CaLa4Mg (P4/mmm)
functional: r2SCAN
theoretical band gap: 0.00 eV

SrMg$_{2}$TcN$_{4}$ (Pmn2$_{1}$, orthorhombic)
functional: HSE06
theoretical band gap: 1.38 eV

Ca$_{4}$LaMg$_{5}$ (P4/mmm, tetragonal)
functional: r2SCAN
nearest neighbours (Ca–Mg): 3.43 Å
nearest neighbours (La–Mg): 3.47 Å

Pd$_{7}$Pt$_{2}$In$_{3}$ (Fmmm, orthorhombic)
functional: r2SCAN
resistivity times mean free path along worst axis: 15.5 ×10⁻¹⁶ Ω m²